Computed values

Formula	Symmetry	Case	Method	Remark	Result
Mg3Y3PdCuAl	P3	neutral Y vacancy, 27-atom cell, from the pure elements	PET-MAD-S 1.6 (machine-learned potential)	-	formation energy 2.7 eV
Al₂As₃In	Cc	Ti_Al (site 1 of 2), 1 out of 12	HSE06	doubtful	calculated widest gap near the Fermi level 1.801 eV
CuOSSc	R-3m	-	HISS	-	calculated band gap 2.8 eV
AlCo₂Mo	Fm-3m	Co_Mo[0], cell size N_atoms = 32	PBEsol	-	mean outward shift of the defect site's first shell of neighbours 0.002 Å; largest shift of a host atom 0.042 Å
AsCu₂NiS₄	I-42m	-	r2SCAN	-	density of states within about 0.4 eV of the Fermi level 0.545 states/eV per atom
CaHgO₂ (11-20)	R-3m	7.1 Å thick	MVS	-	ionization potential 5.1 eV
CGaV₂ MAX phase (11-20)	-	7.3 Å thick	r2SCAN	-	mean distance to the nearest neighbour 2.123 Å; distance between the film's outermost nuclei 5.975 Å; shortest distance between two atoms 1.908 Å
MoTa₃W₂	Cmmm	Ta_W[0] (site 2 of 3), 36-atom cell, chemical potentials of the pure elements	r2SCAN+SOC	doubtful: it includes the strain energy of another functional's geometry	formation energy 0.3 eV